We ran r2SCAN on Al_In (site 2 of 3) in monoclinic In5GaN6 (P2) (1 out of 10) and found that its lattice constant a is 4.859 Å, its lattice constant b is 4.859 Å, its lattice constant c is 7.710 Å, its mean distance from the doped site to its 4 nearest neighbours is 1.948 Å and its change in volume per atom is -3.166 %.